Computed values

| Crystal | Space group | System | Theory | Remark | ΔEf [eV] |
|---|---|---|---|---|---|
| ordered Hg0.875Zn0.125Te | Amm2 | neutral vacant Hg site (site 4 of 4), 32-atom cell, from the pure elements | hybrid DFT (HSE06) | doubtful: it includes the strain energy of another functional's geometry | 2.14 |
| NiAuAgIn2 | P3m1 | neutral Ag on the Au site, 30-atom cell, from the pure elements | DFT (r2SCAN) | - | 0.32 |
| Ba2YHfO6 | Fm-3m | neutral Y-on-Ba antisite, 40-atom cell, from the pure elements | rVV10 | doubtful: it includes the strain energy of another functional's geometry | -0.84 |
| MgLa7 | Fm-3m | neutral Mg vacancy, 32-atom cell, Mg-rich | r2SCAN+SOC | - | 1.86 |
| AuAgSb | F-43m | neutral Sb-on-Au antisite, 24-atom cell, from the pure elements | DFT (r2SCAN) | - | 1.26 |
| LaPdIn4Ga2 | P4/mmm | neutral O interstitial, 32-atom cell, from the pure elements | r2SCAN+D3(BJ) | - | -2.66 |
| CaPdIn | P31m | neutral N interstitial, 27-atom cell, from the pure elements | r2SCAN+SOC | doubtful: it includes the strain energy of another functional's geometry | 0.39 |
| A15 W3Si | - | neutral vacant W site, 32-atom cell, Si-rich | DFT (r2SCAN) | - | 1.71 |
| Ta2TiC3 | P-3m1 | neutral vacant Ta site (site 2 of 2), 48-atom cell, from the pure elements | DFT (PBEsol) | - | 5.77 |
| SrMgZn2Ge2 | P-3m1 | neutral vacant Ge site, 24-atom cell, from the pure elements | DFT (PBEsol) | - | 1.44 |
| RhCoP | P4/nmm | neutral P on the Co site, 24-atom cell, from the pure elements | DFT (r2SCAN) | - | 2.55 |
| CrNbCN | R3m | neutral Cr on the Nb site, 28-atom cell, from the pure elements | hybrid DFT (HSE06) | doubtful: it includes the strain energy of another functional's geometry | 1.21 |
| Au3InGaSn | P21/m | neutral Au vacancy (next to 3 Au, 3 Ga, 3 In and 1 Sn), 24-atom cell, from the pure elements | r2SCAN+SOC | doubtful: it includes the strain energy of another functional's geometry | 0.96 |
| Fr2ZnTe2 | C2/c | neutral H interstitial, 30-atom cell, from the pure elements | DFT (LDA) | doubtful: it includes the strain energy of another functional's geometry | 1.80 |
| Zr4GaPN2 | P-6m2 | neutral vacant P site, 32-atom cell, from the pure elements | r2SCAN+SOC | - | 3.18 |
| Ti3Ta2NbRu6 | P4mm | neutral Ti vacancy (site 1 of 3), 24-atom cell, from the pure elements | PET-MAD-S 1.6 (machine-learned potential) | - | 2.38 |
| ZrPtAl | P-62c | neutral Zr on the Pt site (next to 6 Al and 3 Zr), 36-atom cell, from the pure elements | r2SCAN+SOC | doubtful: it includes the strain energy of another functional's geometry | 4.16 |
| NiZnGa | Pmmm | neutral Zn interstitial, 36-atom cell, from the pure elements | DFT (r2SCAN) | - | 0.80 |
| Ni4AuZn3 | Pmma | neutral Au on the Zn site (site 2 of 3), 32-atom cell, from the pure elements | DFT (r2SCAN) | - | 0.71 |
| PbCdSn2Se4 | P-1 | neutral Pb on the Se site (next to 2 Cd, 1 Pb and 3 Sn), 32-atom cell, from the pure elements | GAM | doubtful: it includes the strain energy of another functional's geometry | 2.61 |
| Cd3Zn5S5Se3 | P1 | neutral Se vacancy (next to 4 Zn), 32-atom cell, from the pure elements | hybrid DFT (HSE06) | - | 4.01 |
| HfZrSSe3 | P2/m | neutral Hf interstitial, 24-atom cell, from the pure elements | SG4 | doubtful: it includes the strain energy of another functional's geometry | -1.92 |
| Hf2TaSe3Te3 | Cm | neutral Ta on the Hf site (next to 2 Se and 4 Te), 27-atom cell, from the pure elements | rVV10 | - | 1.72 |
| In2GaP3 | Pmn21 | neutral Ga vacancy, 24-atom cell, from the pure elements | hybrid DFT (HSE06) | doubtful: it includes the strain energy of another functional's geometry | 4.28 |